Calculated properties

Tl-doped 3C-SiC (F-43m, 7.6×10²⁰ cm⁻³, 1.56% of Si sites substituted), periodic impurity array (q = 0), undoped r2SCAN latt. params., site sym. -43m
functional: DFT-r2SCAN
remark: not checked against measurements
average bond length around Tl: 2.164 Å
displacement of the Tl atom from its ideal lattice site: 0.00 Å
spin magnetic moment per dopant atom: 0.98 μ_B
mean NN distance dNN of the replaced atom (undoped host): 1.887 Å